HSE06 gives orthorhombic K3Ni(CO3)(PO4) (Pmmn) a max. abs. magnetic moment per Ni atom (within atomic spheres) of 1.74 μB. r2SCAN gives ScRuSi (P-62m) an average volume per atom of 15.3 Å3/atom.